SiC (110) (F-43m) deposited on cubic CdSe (110) was studied in r²SCAN+rVV10, where its ideal work of separation equals 1.34 J m⁻², its shortest interfacial contact distance equals 2.23 Å and its interface dipole potential step ΔV equals 0.51 eV. tetragonal TeO2 (110) deposited on cubic SnTe (111) was studied in r²SCAN+rVV10, where its ideal work of separation equals 0.75 J m⁻², its shortest interfacial contact distance equals 2.05 Å and its interface dipole potential step ΔV equals -0.77 eV.